Computed values

Task: estimate the r²SCAN result for NaCuO2 (Pnma).
Answer: E_form -1.1 eV atom⁻¹

Q: What does r2SCANh give for K2YScO4 (C2/m, monoclinic)?
A: The E_form is -3.0 eV atom⁻¹.

Q: What does r²SCAN give for LaPd5 (P6/mmm, hexagonal)?
A: The E_form is -0.6 eV atom⁻¹.

Q: What does r2SCAN+rVV10 give for La5Ge3C (P6_3/mcm, hexagonal)?
A: The E_form is -0.7 eV atom⁻¹.

Q: What does r²SCAN give for BeHCl (P2_12_12_1, orthorhombic)?
A: The E_form is -0.9 eV atom⁻¹.

Task: estimate the r²SCAN result for Y4BCF4 (P-3m1, trigonal).
Answer: E_form -2.6 eV atom⁻¹

Q: What does r2SCAN+rVV10 give for Rb2HfSe3 (Cmcm)?
A: The E_form is -1.6 eV atom⁻¹.

Task: estimate the r²SCAN result for LiMg4Sb2As (R-3m, rhombohedral).
Answer: E_form -0.6 eV atom⁻¹

Q: What does r²SCAN give for Ag2CuSbS4 (Pmn2_1, orthorhombic)?
A: The E_form is -0.2 eV atom⁻¹.

Task: estimate the r²SCAN result for B1 holmium phosphide.
Answer: E_form -1.9 eV atom⁻¹

Q: What does rev-vdW-DF2 give for Hg2PdF4 (Immm)?
A: The E_form is -1.2 eV atom⁻¹.

Q: What does r2SCAN+rVV10 give for K3SrAg (Cmcm, orthorhombic)?
A: The E_form is -0.1 eV atom⁻¹.

Q: What does r²SCAN give for MgGe3Te4 (R3m, rhombohedral)?
A: The E_form is -0.3 eV atom⁻¹.

Q: What does r2SCAN+rVV10 give for PtZrSe4 (P-3m1)?
A: The E_form is -1.0 eV atom⁻¹.

Q: What does r2SCAN+rVV10 give for LaPaN2Se (P3m1, trigonal)?
A: The E_form is -2.1 eV atom⁻¹.

Task: estimate the PBEsol result for Au2PbSb (Pmc21).
Answer: E_form -0.1 eV atom⁻¹